Calculated properties

IrAu3Be2 (P4/mmm, #123)
functional: DFT-r2SCAN
calculated band gap: 0.00 eV